corundum (alumina), hafnium-for-aluminum substitution next to a carbon-for-aluminum substitution (Hf_{Al}–C_{Al}), lowest-energy configuration for each charge state | DFT-HSE06 (remark: not checked against measurements) | lowest principal value of the force dipole tensor at defect charge q = +2, Fermi level at the top of the valence band (positive when it dilates the crystal) 13.3 eV | middle principal elastic dipole moment at charge +2, Fermi level at VBM (sign convention: positive expands the crystal) 13.3 eV | largest eigenvalue of the defect force-dipole tensor at charge +2, with the Fermi level at the valence band edge (positive when the defect expands the lattice) 35.6 eV
α-quartz germanium dioxide (No. 152), yttrium-for-germanium substitution next to an aluminum-for-germanium substitution (Y_{Ge}–Al_{Ge}), lowest-energy configuration for each charge state | DD-r2SCAN (remark: the supercell may bias an open shell's anisotropy; not checked against measurements) | lowest principal value of the force dipole tensor at defect charge q = -1, Fermi level at the top of the valence band (positive when it dilates the crystal) 2.6 eV | middle principal elastic dipole moment at charge -1, Fermi level at VBM (sign convention: positive expands the crystal) 5.5 eV | largest eigenvalue of the defect force-dipole tensor at charge -1, with the Fermi level at the valence band edge (positive when the defect expands the lattice) 9.1 eV
monoclinic HfO2 (P21/c), Si on Hf's site next to Ta on Hf's site, in its lowest form at each charge | DFT-HSE06 (remark: not checked against measurements) | lowest principal value of the force dipole tensor at defect charge q = -1, Fermi level at the top of the valence band (positive when it dilates the crystal) -5.7 eV | middle principal elastic dipole moment at charge -1, Fermi level at VBM (sign convention: positive expands the crystal) 5.5 eV | largest eigenvalue of the defect force-dipole tensor at charge -1, with the Fermi level at the valence band edge (positive when the defect expands the lattice) 9.1 eV